First-principles data

Compound, Case, Method, Remark, log10(R_W(110)/R_Si3N4) for uptake at 250 °C, log10(R_W(110)/R_Si3N4) for uptake at 400 °C, log10(R_W(110)/R_Si3N4) for uptake at 550 °C
"clean W(110) vs. a-Si3N4, σ(NH2) = 4.3 nm⁻², σ(NH) = 4.3 nm⁻²", "initial uptake of Si2Cl6 after the inhibitor (dimethylamino)trimethylsilane (100 Pa; a layer with a one-molecule gap in each cell wherever it stays), at 10 Pa precursor", transition-state theory on optB88-vdW//r²SCAN+rVV10 (no better than guessing on published processes), "r2SCAN+rVV10 missed its lab check on sticking probabilities; first steps on ideal surfaces, not a film's selectivity; one patch of a glass that a learned potential made; the slab has a lower form; this approach missed its lab check on selectivity; uptake on W(110) may be too high", 0.9, 2.1, 1.0